DFT results

Y_W substitutional defect in amorphous W4N, unweighted average over sites by r2SCAN (remark: a learned potential made the glass) -> atoms-in-molecules (AIM) charge on Y 1.39 e, Bader region volume of the Y atom 12.9 Å^3, local magnetic moment of Y 0 μ_B, minimum interatomic distance to Y 2.48 Å
excess Y atom in non-crystalline TaB2, geometry-optimized from the largest cavities, site average by r2SCAN (remark: a learned potential made the glass) -> net atomic charge of Y from Bader analysis, saddle point of the easiest hop 1.49 e, atomic volume of Y from Bader analysis, saddle point of the easiest hop 13.2 Å^3, Y magmom at the transition state of the easiest hop 0 μ_B, nearest-neighbor distance of Y at the saddle point of the lowest-barrier hop 2.33 Å
excess Y atom in non-crystalline WSi2, geometry-optimized from the largest cavities, site average by r2SCAN (remark: a learned potential made the glass) -> net Bader charge on Y in the relaxed resting position 1.57 e, Bader volume of Y at rest 13.8 Å^3, on-site magnetic moment of yttrium in its relaxed configuration 0 μ_B, shortest Y–X distance (X = any atom), relaxed geometry 2.74 Å
C1 Nb1 [Fm-3m, no. 225], vacancy-mediated migration of Y, on the Nb sublattice, in a pair with one Nb vacancy by r2SCAN -> Bader charge of Y in the lowest-energy configuration 1.73 e, Y magnetic moment in the lowest-energy configuration 0 μ_B, defect relaxation volume in the ground state 4.0 Å^3, minimum Y-C distance in the ground state 2.34 Å